Within PBE0-D3(BJ)//ωB97X-D3(BJ), the gas-phase dissociative ionization e⁻ + SiCl2(OEt) → SiCl(OEt) + Cl⁺ + 2 e⁻ (remark: not checked against measurements) is found to have a 0 K thermochemical limit for the reaction of 15.83 eV.
gaseous AlH2(OH) (name: dihydrido(hydroxo)aluminium) was studied in ωB97M-V without VV10//ωB97X-D3(BJ) (remark: not checked against measurements), where its mean electronic polarisability at zero frequency equals 4.90 Å^3.
Within DD-PBE0, the O2 interstitial in amorphous In2O3 (at a site beside a void where it rests at charge 0 as a triplet O2 molecule, with O bonded to no metal, and O bonded to In at 2.62 Å, Fermi level at the conduction band minimum, against O2 gas) (remark: a learned potential made the glass; not checked against measurements, and a related check on crystals missed; without dispersion; one site in one model) is found to have a formation energy in charge state 0 of 1.39 eV, a formation energy in charge state -1 of 1.10 eV and a formation energy in charge state -2 of 0.31 eV.
The reaction [C2H3O2]* + Zr(NMe2)4 → NMe2* + [C2H3O2]Zr(NMe2)3* (Zr(NMe2)4 = tetrakis(dimethylamido)zirconium) at a full inhibitor layer of acetic acid (bound by AcOH → C2H3O2* + ½ H2; 5.6 per nm²) on bare TiN(100) (1.78 nm² cell, gas at 10 Pa) was studied in transition-state theory on r²SCAN+rVV10 (remark: not checked against measurements; a higher saddle may lie on the way; an unconfirmed saddle; with estimated vibrations), where its log10 of the backward rate constant (s⁻¹) at 250 °C equals 2.2.
Within rev-vdW-DF2//r²SCAN+rVV10, the reaction [C5H14NSi]* + TaCl5 → Cl* + [C5H14NSi]TaCl4* at a full inhibitor layer of (dimethylamino)trimethylsilane (bound by SiMe3(NMe2) → SiC5H14N* + ½ H2; 2.0 per nm²) on pristine W(110) (1.48 nm² cell) (remark: not checked against measurements; other bonds change too) is found to have a reaction energy from the separated reactants to the adsorbed products of -1.63 eV.
Within HSE06-D3//r²SCAN+rVV10, SiH3(NiPr2) over fluorinated β-Ga2O3(010) bearing F at 2.9 nm⁻² in terminal and 8.7 nm⁻² in bridging sites (coverage 0.73 per nm², reacted: split into SiC6H16N (on F) and H (on Ga), 1 Si-H bond opened) (remark: not checked against measurements; the surface is metastable, as it has a lower form; other products may be lower) is found to have a ΔE_ads, reactive, from the gas phase (exothermic < 0) of -2.03 eV.
Within B2GP-PLYP-D3(BJ)//ωB97X-D3(BJ), gaseous AuCl(PF3) (name: chloro(trifluorophosphine)gold) (remark: not checked against measurements) is found to have a first vertical ionization energy of 10.37 eV, an ionization energy (adiabatic) of 10.24 eV, a VEA of 0.25 eV, an adiabatic electron affinity EA_ad of 0.96 eV and a vertical detachment energy (VDE) of the anion of 3.79 eV.
an interstitial O2 molecule in amorphous In-Ga-Zn oxide (In:Ga:Zn = 5:1:3) (at a site beside a void where it rests at charge 0 as a triplet O2 molecule, with O bonded to Zn at 2.47 Å, In at 2.64 Å, and O bonded to Zn at 2.40 Å, Fermi level at the conduction band minimum, against O2 gas) was studied in HSE06 (relaxed in HSE06) (remark: a learned potential made the glass; not checked against measurements, and a related check on crystals missed; without dispersion; one site in one model; includes a lasting rearrangement of the glass), where its formation energy in charge state -1 equals 0.80 eV.